crystal & case & method & atomic p spin population ρ$_{p}$ (PAW sphere) [electrons] \\
\hline
monoclinic ZrO$_{2}$ & Cl–Nb complex ($\mathrm{Cl_{O}}$–$\mathrm{Nb_{Zr}}$), charge -1, spin 1/2, on the O site with 3 Zr at a mean 2.09 Å, about C1 symmetry, nucleus: O with 3 Zr at 2.05 to 2.16 Å, 3.42 Å from the atom with the most spin & HSE06 hybrid DFT & 0.008 \\